Computed values

Q: What does HSE06 give for SrCa₅Pt₃Li₃ (Cm)?
A: The calculated band-gap energy is 0.00 eV.

Task: estimate the HSE06 result for ordered Zr₀.₅Ti₁.₅Si (Fmm2).
Answer: calculated band-gap energy 0.00 eV

Q: What does HSE06 give for ordered LaGe₀.₂₅Si₀.₇₅ (Pmm2) (-0.75% equibiaxial strain in (001))?
A: The average DOS within approximately ±0.2 eV of the Fermi level is 0.679 states/eV per atom, the elastic strain energy is 1.496 meV/atom and the average in-plane normal stress (+ tensile, − compressive) is -1.221 GPa.

Q: What does PBEsol give for TiSi3O8 (Cmmm)?
A: The minimum optical phonon frequency ω_min at the Γ point (imaginary modes negative) is 141.7 cm^-1, the ε_∞ (isotropic average) is 4.577 and the long-wavelength refractive index n_∞ averaged over polarisation directions is 2.139.